Task: estimate the HISS result for a sheet of UB2O6.
Answer: calculated largest gap near EF 6.272 eV and calculated HOMO-LUMO energy gap ΔEHL 6.272 eV

Q: What does DFT (PBEsol) give for RbAuTe (11-20) [#194] (7.0-Å-thick slab)?
A: The surface energy is 0.25 J/m².

Q: What does r2SCAN meta-GGA give for an Y atom occupying a Hf lattice site in HfCr2Al5 [#12] (1 out of 4) (remark: doubtful: the cells may be in different spin or electronic states, so their differences needn't come from the stated change)?
A: The substitution energy is -3.88 eV.

Task: estimate the mTASK result for Al4Si4Te3Se [Pm] (remark: doubtful).
Answer: electron effective mass m* 0.62 m0

Q: What does DFT (PBEsol) give for MgVN2 [#166]?
A: The bulk modulus K is 228 GPa.

Q: What does DFT (PBEsol) give for a neutral He interstitial in Sc5Al3 [#123] (32-atom cell, Sc-rich growth conditions)?
A: The E_form is 1.77 eV.

Q: What does HSE06 hybrid DFT give for a neutral Au vacancy in Ca2Ir3AuGe4 [P-4m2] (40-atom cell)?
A: The average DOS within approximately ±0.4 eV of the Fermi level is 0.410 states/eV per atom.

Q: What does optB88-vdW give for the (001) surface of BaIr4In6 [I-42m] (9.9 Å film)?
A: The E_vac − EF is 3.87 eV.

Task: estimate the DFT (PBEsol) result for a Te atom occupying a Se lattice site in BeAg2SiSe4 [#82] (1 out of 16).
Answer: calculated largest gap near EF 1.220 eV and calculated HOMO-LUMO energy gap ΔEHL 1.220 eV

Task: estimate the HSE06 hybrid DFT result for V5Ru2 [C2/m].
Answer: average DOS within approximately ±0.2 eV of the Fermi level 0.449 states/eV per atom

Q: What does HSE06 hybrid DFT give for AgAuAl2O4 [#12] (remark: doubtful: it includes the strain energy of another functional's geometry)?
A: The mixing enthalpy with respect to P63/mmc AgAlO2 and P63/mmc AuAlO2 is -18.30 meV/atom.

Task: estimate the DFT-LDA result for a F atom occupying a S lattice site in 1T-vanadium(IV) sulfide (25% F-doped).
Answer: average DOS within approximately ±0.4 eV of the Fermi level 0.702 states/eV per atom, net μ_spin per cell 0.001 μ_B, maximum local spin moment 0.001 μ_B and spin polarisation near the Fermi level 46.84 %